First-principles data

GaAlSb2 (space group P-4m2), Se on Sb's site, an ordered alloy, with the pure elements as reservoirs by rev-vdW-DF2 with HSE06 band edges (remark: not checked against measurements) → energy of defect formation with the Fermi level at the gap centre -0.56 eV, q minimizing the formation energy E_f(q) at E_F = E_g/2 above the VBM 1 e
α-SiO₂(0001) (quartz) bearing 9.7 geminal Si-OH groups per nm², ordered monolayer of the aminosilane C10H12F5NSi (O-H* + R-SiMe2(NMe2) → O-SiMe2R* + HNMe2, R = pentafluorophenyl), grafting density 1.95 molecules/nm², 2 per simulation cell by BEEF-vdW on rev-vdW-DF2 geometries (remark: not checked against measurements) → SAM formation energy per molecule vs the unfunctionalized surface and gas-phase precursor (negative if exothermic) -0.80 eV
a-InGaZnO (In:Ga:Zn = 10:1:1), In atom (bonded to 5 O at 2.09 to 2.31 Å), undefected host, quenched structure no. 5 by r2SCAN meta-GGA (remark: such values missed their lab check, which had only other elements; a learned potential made the glass) → ¹¹⁵In C_Q 234 MHz, quadrupolar asymmetry 0.46
W(110), with half a layer of O in threefold hollows (2×1), after adsorbing 3.5 Cl per nm², removal of one surface atom as WO2Cl2(g), 1.13 nm² cell by rev-vdW-DF2//r2SCAN+rVV10 (remark: not checked against measurements; an upper bound) → ΔE_rem (minimum over sites found, any ligands supplied by the surface) 7.63 eV
pristine C54 TiSi₂(001), O atom (bonded to C, and to Ti of the surface; one of 4 alike) of intact adsorbed dicobalt hexacarbonyl tert-butylacetylene, θ = 0.64 nm⁻² by r2SCAN+rVV10 (remark: the thin slab distorts; the surface is metastable, as it has a lower form; partly dissociated, with a bond stretched by over 18%) → d_O-C 1.32 Å, O(adsorbate)-Ti(surface) bond distance 1.95 Å, height along the surface normal, measured from the adsorbate-free slab's topmost heavy atom 1.9 Å
wurtzite aluminum nitride, Si_Al–V_N center, charge -3, spin 1/2, about Cs symmetry, nucleus: Al with 4 N at 1.83 to 2.03 Å, 2.77 Å from the atom with the most spin by PBEsol on HSE06 geometries (remark: the isotropic part lacks core polarization) → ²⁷Al Fermi contact coupling A_iso -4.59 MHz, ²⁷Al anisotropic hyperfine constant b (A∥ = a + 2b) 0.15 MHz
the reaction AlH(CH3)2* → Al(CH3)2* + H* on Al/Rh-terminated RhAl(110) precovered with 3.0 CH2CHCH2 per nm², 1.01 nm² cell by harmonic transition-state theory on RPBE//rev-vdW-DF2 → lg(k_fwd/s⁻¹) at 200 °C 11.9, lg(k_fwd/s⁻¹) at 300 °C 12.1, lg(k_fwd/s⁻¹) at 400 °C 12.2, log10(k_rev/s⁻¹) at 300 °C, per site at unit coverages 10.1, log10 of the reactive sticking probability at 300 °C, assuming no blocking by the layer 0.0
a-Sc₂O₃, reaction Sc-O + HF → Sc-F + H-O of one molecule with one Sc-O bond, minimum from a search over such bonds by PBE0-D3(BJ) on r2SCAN+rVV10 geometries (remark: the same calculation in r2SCAN+rVV10 missed its lab check on reaction energies; a learned potential made the glass; the search is unsure in glasses with a metal; the attacked bond doesn't fully break) → reaction energy relative to the gas-phase molecule and the pristine glass (negative = exothermic) -1.85 eV
a-InGaZnO (In:Ga:Zn = 1:3:6), In atom (neighbours O at 2.05, 2.07, 2.14, 2.24, 2.33 and 2.60 Å; nearest metal Zn at 2.98 Å), undefected host, quenched structure no. 5 by r2SCAN ΔSCF (remark: not checked against measurements; a learned potential made the glass) → indium 3d core-level binding energy minus its mean value in the film without defects 0.41 eV
a-InGaZnO (In:Ga:Zn = 3:2:1), Ga atom (bonded to 5 O; 3.45 Å from the defect) at an O vacancy holding two H (charge +2; as one H on metal and a hydroxyl; the missing O was bonded to 3 In and 1 Ga; nearest metals In at 2.1 Å, In at 2.2 Å, Ga at 2.4 Å, In at 2.4 Å and Ga at 3.7 Å) by r2SCAN meta-GGA (remark: such values missed their lab check; a learned potential made the glass) → nuclear quadrupole coupling constant C_Q of ⁷¹Ga -29.9 MHz, quadrupolar asymmetry 0.28
clean GaSb (110) facet, neutral Si atom on Ga's site, in-plane supercell area 1.58 nm² by r2SCAN+rVV10 → q_Bader(Si), first atomic layer 0.06 e, Bader charge of the Si atom in the second atomic layer 0.16 e, net Bader charge on the Si atom in the third atomic layer 0.17 e, q_Bader(Si), fourth atomic layer 0.17 e, Si Bader charge, sixth atomic layer 0.16 e
the reaction CF2C(O)CHC(CF3)O* → CF2C(O)CC(CF3)O* + H* on Al/Cu-terminated η2-CuAl(001) (axes b < c < a) by RPBE//rev-vdW-DF2 (remark: not checked against measurements) → reaction energy with each species adsorbed separately 0.84 eV
bulk LaCl₃ crystal (space group P63/m), etch reaction LaCl3(s) + NMe3(g) → LaCl3(NMe3)(g) by HSE06-D3(BJ)//r2SCAN+rVV10 (remark: only r2SCAN+rVV10 has a lab check's verdict) → energy of the overall reaction per atom removed 2.17 eV
rutile GeO2 (P42/mnm) with H on 2.08% of the O sites (1.5×10²¹ cm⁻³), periodic array of neutral dopants, at the undoped r2SCAN lattice, no spin-orbit coupling by TASK on r2SCAN geometries (remark: the same calculation in HSE06 missed its lab check; dopant states pin the Fermi level, so the carrier count is an estimate) → calculated change in the gap between the host-like VBM and CBM on doping 0.253 eV
amorphous indium gallium oxide with an atomic In:Ga ratio of 1:2, Ga atom (bonded to 4 O; to 5 O without the defect; 2.11 Å from the defect) at an O vacancy (charge +2; the missing O was bonded to 3 Ga; nearest metals Ga at 1.8 Å, Ga at 2.1 Å, Ga at 2.8 Å, In at 3.1 Å and Ga at 3.5 Å) by HSE06 on r2SCAN geometries (remark: such values missed their lab check; a learned potential made the glass) → nuclear quadrupole coupling constant C_Q of ⁷¹Ga -22.7 MHz
dissociation of adsorbed PF₃ into PF₂* and F* on Al-terminated NiAl(100) by harmonic transition-state theory on RPBE//rev-vdW-DF2 (remark: further bonds break past the saddle) → lg(k_fwd/s⁻¹) at 200 °C 12.8, lg(k_fwd/s⁻¹) at 300 °C 12.9, lg(k_fwd/s⁻¹) at 400 °C 12.9, log10 of the reaction probability per gas-surface collision at 300 °C 0.0
amorphous In-Ga-Zn oxide (In:Ga:Zn = 1:1:4), O atom (bonded to 1 In, 2 Ga and 1 Zn; 2.83 Å from the defect) at an O vacancy holding one H (charge -1; as H on metal; the missing O was bonded to 1 In and 2 Zn; nearest metals Zn at 1.6 Å, Zn at 1.8 Å, In at 1.8 Å, Zn at 2.8 Å and In at 2.9 Å) by HSE06 on r2SCAN geometries (remark: such values missed their lab check; a learned potential made the glass; metals trap two of the electrons, and in HSE06 such forms are almost never as stable as charge +1) → oxygen-17 quadrupolar coupling C_Q 3.48 MHz
dissociation of adsorbed cyclo[CCH₂CHCHCCHCHCH] into cyclo[CCHCHCHCCHCHCH]* and H* on Rh(100) by harmonic transition-state theory on r2SCAN+rVV10//rev-vdW-DF2 (remark: the same calculation in rev-vdW-DF2 missed its lab check on barriers) → lg(k_fwd/s⁻¹) at 200 °C 9.1, lg(k_fwd/s⁻¹) at 300 °C 9.8, lg(k_fwd/s⁻¹) at 400 °C 10.3, log10(k_rev/s⁻¹) at 300 °C, per site at unit coverages 6.6
the gas-phase protolysis W(NH2)Cl5 + NH3 → W(NH2)2Cl4 + HCl by CCSD(T)//ωB97X-D3(BJ) (remark: the same calculation in ωB97M-V missed its lab check on transition metals' reaction enthalpies) → enthalpy change from reactants to products at 298 K -17.7 kJ mol⁻¹
a-La₂O₃, reaction La-O + H2 → La-H + H-O of one molecule with one La-O bond, at one 2.44 Å bond picked for a low transition state, with the attacked La bonded to 6 O, and the leaving O to 4 La at angles of 90°, 119° and 137° to the bond, in the product by r2SCAN+rVV10 (remark: a learned potential made the glass; other bonds change too; the attacked bond doesn't fully break) → separation between the La under attack and the departing O 2.61 Å, La–H attack distance (target atom to the attacking atom of the molecule) 2.64 Å, distance between the attacking H of the molecule and the transferred H 1.48 Å, leaving O–transferred H separation 1.01 Å
hydroxylated ZnO (wurtzite) (0001), 5.6 bridging OH/nm^2, reaction O-H* + Zn(iPr)2 → O-Zn(iPr)* + C3H8 (first ligand exchange), in-plane supercell area 1.08 nm² by r2SCAN+rVV10 (remark: the polar slab has an unscreened field) → bond distance of the new Zn-O bond in the product state 1.90 Å
K-doped antipolar orthorhombic Pbca HfO₂ with 6.25% K on the cation sites and 4.69% charge-compensating O vacancies on the O sites, relaxed lattice parameters and positions (zero stress), one Hf₃₀K₂O₆₁ SQS, no configurational averaging by r2SCAN+rVV10 (remark: not checked against measurements; the polar phase is strongly distorted) → energy above the polar orthorhombic phase (Pca2_1) -30.9 meV per formula unit
aqueous cleavage of the Si-Si bond of SiH(OH)-SiH2 in the ring SiH(OH)(SiH2)5 (a cluster model of amorphous silicon) by water, 3 additional explicit water molecules, pure water, direct pathway without an adduct by ωB97M-V/C-PCM//B3LYP-D4 (remark: this method missed its lab check) → ΔG‡ at 25 °C (maximum rise in G from the reactants or any prior minimum) 101.7 kJ mol⁻¹, log10 of the pseudo-first-order Eyring rate constant per bond in s⁻¹ at 25 °C in pure water -5.0
amorphous In-Ga-Zn oxide (In:Ga:Zn = 3:1:1), O atom (bonded to 3 In and 1 Zn; to 3 In without the defect; 3.28 Å from the defect) at interstitial H (charge -1; as a hydroxyl; nearest metals Ga at 2.5 Å, In at 2.7 Å, Ga at 2.7 Å, In at 2.9 Å and Ga at 3.1 Å) by r2SCAN meta-GGA (remark: such values missed their lab check; a learned potential made the glass; it may ionize in a larger cell; metals trap two of the electrons, and in HSE06 such forms are almost never as stable as charge +1; includes a lasting rearrangement of the glass) → oxygen-17 quadrupolar coupling C_Q 4.10 MHz, quadrupolar asymmetry 0.17